## TiNiSi2 (P4/mmm, tetragonal), biaxial ε∥ = -1%, (001) plane
DFT-PBE results
DOS within ~0.2 eV of EF: 0.495 states/eV per atom
mean magnitude of the group velocity on the Fermi surface: 4.173 10⁵ m/s
E(ε) − E(0): 2.339 meV/atom
average of the two in-plane principal stresses (tension taken as positive): -2.792 GPa